HfNbTiO6 in Imm2 by r2SCAN → DOS near E_F (about ±0.2 eV) 0.533 states/eV per atom, DOS spin polarization near E_F 100 %, largest local spin magnetic moment μ_spin 0.430 μB
Ga4As3Bi in Pmm2, #25, at 4 GPa by LDA → DOS near E_F (about ±0.2 eV) 0.015 states/eV per atom
GeC in Pm, #6 by r2SCAN → distance from carbon to the closest atom in its first coordination shell 1.497 Å, distance from carbon to the furthest atom in its first coordination sphere 1.991 Å
SnSiO4 in Cmmm, +1% biaxial strain in the (001) plane by PBEsol → static k value 13